HSE06 ΔSCF on r2SCAN+rVV10 geometries predicts that an O atom (bonded to C; 4.2 Å above the adsorbate-free surface's top heavy atom; one of 3 alike) of intact adsorbed Mo(CO)6 on Si(100)-p(2×2) (clean, buckled dimers) (surface coverage 0.85 nm⁻²) (remark: not checked against measurements; at best metastable, as a reacted form is lower; less sure, as electrons probably drifted into a level that the hole pulls down) has a core-level O 1s binding-energy shift (relative to O bonded to C in gaseous hexacarbonylmolybdenum) of -1.13 eV.
ωB97M-V//ωB97X-D3(BJ) gives the RhCl2 + HCl abstraction channel of the gas-phase H + RhCl3 reaction (remark: this method missed its lab check on activation energies; a ground state's spin is unsure) an activation enthalpy at 298 K relative to the separated reactants on the doublet surface of -198.6 kJ/mol.